DFT results

Formula  Symmetry  Case  observed  Functional  Calculated electronic band gap [eV]
Au4CaSb2  R-3m  -  -  r²SCAN  0.00
CaSc2Ni3  P4/mmm  -  -  optB88-vdW  0.00
CaNi3B  P4mm  -  -  r²SCAN  0.00
Be2SSe  I-42d  +1.6% uniaxial strain along [100], other dimensions held  -  r²SCAN  3.25
CuNb2Sb3  P-4m2  ε = +1.5% along [001], all other strain components zero  -  MN12-SX  0.00
Pb2CrSbO6  C2/m  -  -  HISS  3.61
AgNi5  Cmmm  -  -  GGA-PBEsol  0.00
GaAlWO6  P-31c  constrained to the InAlWO6 lattice  -  DFT-LDA  1.94
solid hydrogen peroxide (HO)  -  (110)-plane biaxial strain: +2.4%, cell clamped out of plane  -  r2SCAN+D3(BJ)  5.45
Hf4CuZn  P4/mmm  -  -  HSE  0.00
ZrMoN2  P312  -  -  GGA-PBEsol  0.00
InGaPSb  P222_1  constrained to the InGaPAs lattice  -  HSE  0.76
RbCrF6  R-3  under biaxial strain of -3.6% in the (0001) plane  -  HSE  2.88
WAl  P6_3/mmc  constrained to the TaAl lattice  -  WC  0.00
Cu3SbTe2S2  Cmm2  -  -  HISS  0.00
In3Al3N2As4  P3m1  -  -  rMS-RPBEl  0.00
CsK3H4  I4/mmm  under biaxial strain of +1.6% in the (001) plane  -  r²SCAN  2.99
Zn3Sb6Se2S  Cm  -  -  HSE06+D3(BJ)  0.49
tantalum monoxide  P4/nmm  +2.4% strain applied along the [001] axis  -  HSE  0.00
AuB  P4/nmm  on the lattice of IrB  -  TM  0.00
Ag2HgSiSe4  Pmn2_1  -  -  r2SCANh+SOC  1.03
Ti4RuCu  P4/mmm  constrained to the Ti4RuAg lattice  -  HSE03  0.00
Rb2PtP2  Cmcm  -  -  SCAN+rVV10  0.81
defect chalcopyrite zinc gallium selenide  -  -  band gap = 2.2 eV (defect chalcopyrite, 298 K, approximate)  DFT-LDA  1.43
Pb3Sn3Se2Te4  C2/m  under biaxial strain of -1.5% in the (010) plane  -  HSE  0.35
Rb2Li2ThO4  C2/m  -  -  HSE  4.18
Mg5Zn  P-62m  -  -  HSE  0.00
AlBN2  P-4m2  -  -  HSE  4.00
SnZrI5Cl  P1  -  -  rMGGAC  1.42
AlIn2BNP3  Cm  -  -  GGA-PBEsol  0.00
WZrS2Se2  P3m1  under biaxial strain of +1.6% in the (0001) plane  -  r2SCAN+rVV10  0.00
Ca6PtAg  Amm2  +2.25% strain applied along the [010] axis  -  DFT-LDA  0.00